Q: What does DFT-LDA give for the (110) surface plane of monoclinic Ti4Ta4W3 [No. 12] (film thickness 8.9 Å)?
A: The work function φ is 4.11 eV.